Computed values

Crystal, Symmetry, Method, Result, experimental value
W2RuAg, P4/mmm, GGA-PBEsol, elastic stiffness coefficient c13 204.8 GPa; elastic stiffness coefficient c33 424.7 GPa; elastic stiffness coefficient c44 162.3 GPa; Poisson's ratio (Hill) 0.306, -
CaYSe2, R-3m, r²SCAN, elastic stiffness coefficient c13 46.58 GPa; elastic stiffness coefficient c33 106.3 GPa; elastic stiffness coefficient c44 56.55 GPa; Poisson's ratio (Hill) 0.238; polycrystalline longitudinal sound velocity 5.062 km/s; transverse wave speed c_T in a polycrystalline solid 2.970 km/s, -
TiCo4Ge3, I4/mmm, GGA-PBEsol, elastic stiffness coefficient c13 163.6 GPa; elastic stiffness coefficient c33 219.7 GPa; elastic stiffness coefficient c44 42.53 GPa; largest on-site spin moment 0.695 μ_B; Poisson's ratio (Hill) 0.422; polycrystalline longitudinal sound velocity 5.054 km/s, -
NbMoC2, P-6m2, HSEsol, elastic stiffness coefficient c13 157.2 GPa; elastic stiffness coefficient c33 899.5 GPa; elastic stiffness coefficient c44 160.9 GPa; Poisson's ratio (Hill) 0.276; polycrystalline longitudinal sound velocity 8.458 km/s; transverse wave speed c_T in a polycrystalline solid 4.707 km/s, -
PtPd2Ga, P4/mmm, GGA-PBEsol, elastic stiffness coefficient c13 182.2 GPa; elastic stiffness coefficient c33 268.6 GPa; elastic stiffness coefficient c44 91.67 GPa; Poisson's ratio (Hill) 0.360; polycrystalline longitudinal sound velocity 4.638 km/s; transverse wave speed c_T in a polycrystalline solid 2.169 km/s, -
manganese disulphide (MnS2), P63mc, rev-vdW-DF2, elastic stiffness coefficient c13 22.33 GPa; elastic stiffness coefficient c33 27.65 GPa; elastic stiffness coefficient c44 10.52 GPa; largest on-site spin moment 2.748 μ_B; MAE per atom (> 0 for easy axis) -0.009 meV/atom; K_MCA (> 0 for an easy axis) -0.085 MJ/m³, "MnS2 (pyrite, Pa-3): ordered moment = 5 μB (for Mn)"
AuZn2Ag, P4/mmm, r²SCAN, elastic stiffness coefficient c13 115.1 GPa; elastic stiffness coefficient c33 127.3 GPa; elastic stiffness coefficient c44 57.45 GPa; Poisson's ratio (Hill) 0.403, -
Mg3STe2, P3m1, GGA-PBEsol, elastic stiffness coefficient c13 29.96 GPa; elastic stiffness coefficient c33 62.06 GPa; elastic stiffness coefficient c44 10.46 GPa; Poisson's ratio (Hill) 0.362; polycrystalline longitudinal sound velocity 4.100 km/s; transverse wave speed c_T in a polycrystalline solid 1.904 km/s, -
LaHfP2, R-3m, r²SCAN, elastic stiffness coefficient c13 79.17 GPa; elastic stiffness coefficient c33 185.9 GPa; elastic stiffness coefficient c44 90.51 GPa; Poisson's ratio (Hill) 0.244; polycrystalline longitudinal sound velocity 5.277 km/s; transverse wave speed c_T in a polycrystalline solid 3.069 km/s, -
Lu2SnSe, R-3m, r²SCAN, elastic stiffness coefficient c13 46.22 GPa; elastic stiffness coefficient c33 109.6 GPa; elastic stiffness coefficient c44 56.42 GPa; Poisson's ratio (Hill) 0.258; polycrystalline longitudinal sound velocity 3.533 km/s; transverse wave speed c_T in a polycrystalline solid 2.019 km/s, -
ordered Hf0.25Zr0.75S1.5Se0.5, R-3m, r²SCAN, elastic stiffness coefficient c13 22.03 GPa; elastic stiffness coefficient c33 100.1 GPa; elastic stiffness coefficient c44 29.10 GPa; Poisson's ratio (Hill) 0.228; polycrystalline longitudinal sound velocity 4.287 km/s; transverse wave speed c_T in a polycrystalline solid 2.545 km/s, -
LiCuSe, P63/mmc, vdW-DF3-opt2, elastic stiffness coefficient c13 22.03 GPa; elastic stiffness coefficient c33 41.43 GPa; elastic stiffness coefficient c44 7.76 GPa; Poisson's ratio (Hill) 0.370; polycrystalline longitudinal sound velocity 3.752 km/s; transverse wave speed c_T in a polycrystalline solid 1.704 km/s, -